Formula & Space group & Theory & Incompressibility [GPa] \\
\hline
Pt3Cu2 & P-3m1 & PBEsol & 240 \\